Simulation summary

Calculations on a neutral vacancy on the phosphorus sublattice (next to 2 Al and 2 Ga) in Al2AsGaP2 [Cm] (36-atom cell, from the pure elements) with r2SCAN yield an E_form of 4.23 eV. Calculations on substitutional germanium on the arsenic site in ordered InP0.75As0.25 [I212121] (1 in 4) with r2SCAN (remark: doubtful) yield a net magnetic moment of the simulation cell (spin only) of 0.382 μ_B and a maximum spin magnetic moment on a single atom of 0.094 μ_B. Calculations on InPd2Pu2(101) [P4/mbm] (3.5 Å film) with LDA+SOC (remark: not the ground state) yield an electronic density of states near the Fermi level (within about 0.2 eV) of 3.620 states/eV per atom, a maximum spin magnetic moment on a single atom of 5.114 μ_B and a largest single-atom μ_orb (magnitude) of 2.778 μ_B. With PBEsol, we obtain for a neutral In vacancy in CoIn2O4 [Fd-3m] (28-atom cell, from the pure elements) an E_form of 3.08 eV. Calculations on substitutional sulfur on the nitrogen site in Mn7N2Pd [P4/mmm] (1 in 8) with PET-OMat-S (machine-learned potential) yield a substitution energy of 2.55 eV. Calculations on CoMo2W2(010) [Cm] (9.4 Å film) with BEEF-vdW yield a calculated band gap of 0.00 eV. With HSE06, we obtain for LaPdSi2 [Cmcm] a calculated band gap of 0.00 eV. With r2SCAN, we obtain for ordered B3Al0.5In0.5Sb3As [Fmm2] a ΔEf of 0.26 eV per atom. With HSE06, we obtain for a neutral Ba vacancy in Ba3Nb4O12 [Im-3m] (38-atom cell, from the pure elements) (remark: doubtful: it includes the strain energy of another functional's geometry) an E_form of 3.78 eV. Calculations on a neutral Al-on-Nb antisite in Ta2NbAl9 [I4/mmm] (48-atom cell, from the pure elements) with OFR2 (remark: doubtful: it includes the strain energy of another functional's geometry) yield an E_form of 3.26 eV. With rVV10, we obtain for a neutral vacancy on the rhodium sublattice in RhSnZr6 [Pm-3] (32-atom cell) an electronic density of states near the Fermi level (within about 0.4 eV) of 1.133 states/eV per atom. With r2SCAN, we obtain for Al2Fe3MnZn2 [Fmmm] a ΔEf of -0.14 eV per atom.